{"compound": "CeK2N4U", "space_group": "P2/m, no. 10", "method": "DFT (r2SCAN)", "mean Bader charge (K) [e]": 0.77, "mean Bader charge (Ce) [e]": 2.02, "mean Bader charge (U) [e]": 2.47, "mean Bader charge (N) [e]": -1.51}
{"compound": "CuRh2Ti", "space_group": "Pmmn, no. 59", "method": "DFT (r2SCAN)", "mean Bader charge (Ti) [e]": 1.54, "mean Bader charge (Rh) [e]": -0.78, "mean Bader charge (Cu) [e]": 0.02}
{"compound": "Rh5Sc4Ti", "space_group": "P4/mmm, no. 123", "method": "DFT (r2SCAN)", "mean Bader charge (Sc) [e]": 1.57, "mean Bader charge (Ti) [e]": 1.49, "mean Bader charge (Rh) [e]": -1.55}
{"compound": "Fe2VY", "space_group": "P4/mmm, no. 123", "method": "DFT (r2SCAN)", "mean Bader charge (Y) [e]": 1.25, "mean Bader charge (V) [e]": 0.75, "mean Bader charge (Fe) [e]": -1.00}
{"compound": "Ir12La2P7", "space_group": "P-6, no. 174", "method": "DFT (r2SCAN)", "mean Bader charge (La) [e]": 1.61, "mean Bader charge (Ir) [e]": -0.30, "mean Bader charge (P) [e]": 0.06}
{"compound": "TiNi2Pd3", "space_group": "Cmmm", "method": "DFT (r2SCAN)", "mean Bader charge (Ti) [e]": 1.56, "mean Bader charge (Ni) [e]": 0.00, "mean Bader charge (Pd) [e]": -0.52}
{"compound": "HfS", "space_group": "I41md, no. 109", "method": "DFT (r2SCAN)", "mean Bader charge (Hf) [e]": 1.45, "mean Bader charge (S) [e]": -1.45}
{"compound": "PdPt4Cu", "space_group": "P4/mmm", "method": "DFT (r2SCAN)", "mean Bader charge (Pd) [e]": 0.14, "mean Bader charge (Pt) [e]": -0.14, "mean Bader charge (Cu) [e]": 0.41}
{"compound": "double perovskite F6K2LiSc", "method": "DFT (r2SCAN)", "mean Bader charge (K) [e]": 0.89, "mean Bader charge (Li) [e]": 0.92, "mean Bader charge (Sc) [e]": 2.21, "mean Bader charge (F) [e]": -0.82}
{"compound": "Rb4Ce3PuS8", "space_group": "R-3m", "method": "r2SCAN+rVV10", "mean Bader charge (Rb) [e]": 0.80, "mean Bader charge (Ce) [e]": 1.88, "mean Bader charge (Pu) [e]": 1.84, "mean Bader charge (S) [e]": -1.34}
{"compound": "Ba2PdSe5Zr", "space_group": "Cmc21, no. 36", "method": "r2SCAN+rVV10", "mean Bader charge (Ba) [e]": 1.42, "mean Bader charge (Pd) [e]": 0.02, "mean Bader charge (Zr) [e]": 2.02, "mean Bader charge (Se) [e]": -0.98}
{"compound": "Cs3Sb2I9", "space_group": "P-3m1", "method": "r2SCAN+rVV10", "mean Bader charge (Cs) [e]": 0.85, "mean Bader charge (Sb) [e]": 1.03, "mean Bader charge (I) [e]": -0.51}
{"compound": "La6Sb3SeTe2", "space_group": "C2/m, no. 12", "method": "r2SCAN+rVV10", "mean Bader charge (La) [e]": 1.56, "mean Bader charge (Sb) [e]": -1.70, "mean Bader charge (Te) [e]": -1.40, "mean Bader charge (Se) [e]": -1.48}
{"compound": "AlGe4Sr2Zn3", "space_group": "P-4m2, no. 115", "method": "DFT (r2SCAN)", "mean Bader charge (Sr) [e]": 1.39, "mean Bader charge (Zn) [e]": 0.05, "mean Bader charge (Al) [e]": 1.43, "mean Bader charge (Ge) [e]": -1.09}
{"compound": "Nb12O29(SeO4)", "space_group": "C2", "method": "DFT (r2SCAN)", "mean Bader charge (Nb) [e]": 2.91, "mean Bader charge (Se) [e]": 3.04, "mean Bader charge (O) [e]": -1.15}
{"compound": "C13H10BrClN2PdS", "space_group": "P-1, no. 2", "method": "r2SCAN+rVV10", "mean Bader charge (Cl) [e]": -0.25}
{"compound": "CoO12Re2Sr4", "space_group": "R-3m, no. 166", "method": "r2SCAN+U", "mean Bader charge (Sr) [e]": 1.67, "mean Bader charge (Co) [e]": 1.48, "mean Bader charge (Re) [e]": 3.09, "mean Bader charge (O) [e]": -1.19}
{"compound": "F7GeTl2", "space_group": "P1, no. 1", "method": "DFT (r2SCAN)", "mean Bader charge (Tl) [e]": 1.18, "mean Bader charge (Ge) [e]": 2.78, "mean Bader charge (F) [e]": -0.73}
{"compound": "Bi3Rh2", "space_group": "R-3c, no. 167", "method": "DFT (r2SCAN)", "mean Bader charge (Rh) [e]": -0.53, "mean Bader charge (Bi) [e]": 0.35}
{"compound": "Ga2Mg5Zn12", "space_group": "C2/m, no. 12", "method": "DFT (r2SCAN)", "mean Bader charge (Mg) [e]": 1.52, "mean Bader charge (Zn) [e]": -0.62, "mean Bader charge (Ga) [e]": -0.08}
{"compound": "H10K4Mg3", "space_group": "I4/mmm, no. 139", "method": "DFT (r2SCAN)", "mean Bader charge (K) [e]": 0.78, "mean Bader charge (Mg) [e]": 1.65, "mean Bader charge (H) [e]": -0.81}
{"compound": "PS5Sc6", "space_group": "C2/m, no. 12", "method": "DFT (r2SCAN)", "mean Bader charge (Sc) [e]": 1.65, "mean Bader charge (P) [e]": -2.03, "mean Bader charge (S) [e]": -1.57}
{"compound": "MoO(PO4)", "space_group": "Pnma", "method": "r2SCAN+U", "mean Bader charge (Mo) [e]": 2.73, "mean Bader charge (P) [e]": 3.91, "mean Bader charge (O) [e]": -1.33}
{"compound": "At2Cl2Fr2Sn", "space_group": "I4/mmm, no. 139", "method": "r2SCAN+rVV10", "mean Bader charge (Fr) [e]": 0.83, "mean Bader charge (Sn) [e]": 1.15, "mean Bader charge (At) [e]": -0.65, "mean Bader charge (Cl) [e]": -0.76}
{"compound": "AmNa8O18Si6", "space_group": "R-3m, no. 166", "method": "DFT (r2SCAN)", "mean Bader charge (Na) [e]": 0.89, "mean Bader charge (Am) [e]": 2.49, "mean Bader charge (Si) [e]": 3.32, "mean Bader charge (O) [e]": -1.64}
{"compound": "HSbSrZn", "space_group": "P4/nmm, no. 129", "method": "DFT (r2SCAN)", "mean Bader charge (Sr) [e]": 1.48, "mean Bader charge (Zn) [e]": 0.34, "mean Bader charge (Sb) [e]": -1.06, "mean Bader charge (H) [e]": -0.76}
{"compound": "CaCoGe3", "space_group": "Cmmm", "method": "DFT (r2SCAN)", "mean Bader charge (Ca) [e]": 1.39, "mean Bader charge (Co) [e]": -0.43, "mean Bader charge (Ge) [e]": -0.32}
{"compound": "MnPS", "space_group": "Pmn21, no. 31", "method": "DFT (r2SCAN)", "mean Bader charge (Mn) [e]": 1.13, "mean Bader charge (P) [e]": -0.23, "mean Bader charge (S) [e]": -0.90}
{"compound": "Cs2AmO2F4", "space_group": "C2/m", "method": "DFT (r2SCAN)", "mean Bader charge (Cs) [e]": 0.93, "mean Bader charge (Am) [e]": 2.71, "mean Bader charge (O) [e]": -0.76, "mean Bader charge (F) [e]": -0.76}
{"compound": "As5La6Sb", "space_group": "C2/m, no. 12", "method": "r2SCAN+rVV10", "mean Bader charge (La) [e]": 1.66, "mean Bader charge (Sb) [e]": -1.56, "mean Bader charge (As) [e]": -1.68}
{"compound": "GaIr2La2", "space_group": "Immm, no. 71", "method": "DFT (r2SCAN)", "mean Bader charge (La) [e]": 1.42, "mean Bader charge (Ir) [e]": -1.44, "mean Bader charge (Ga) [e]": 0.06}
{"compound": "SrCaRh2In4", "space_group": "Amm2", "method": "DFT (r2SCAN)", "mean Bader charge (Sr) [e]": 1.32, "mean Bader charge (Ca) [e]": 1.38, "mean Bader charge (Rh) [e]": -1.22, "mean Bader charge (In) [e]": -0.07}